Calculated properties

Formula, Theory, Remark, Result
the reaction CHCCHCCCHCHO* → CHCCHCCCHCO* + H* on Ru(10-11), r2SCAN+rVV10//rev-vdW-DF2, the same calculation in rev-vdW-DF2 missed its lab check, "activation energy (E_a) relative to the adsorbed reactant state 0.07 eV; apparent activation barrier, referenced to the gas-phase reactant -8.43 eV"
the reaction CHCCHCHCHC* → CHCCH* + CHCHC* on Rh(211), optB88-vdW//rev-vdW-DF2, the same calculation in rev-vdW-DF2 missed its lab check, activation energy (E_a) relative to the adsorbed reactant state 1.43 eV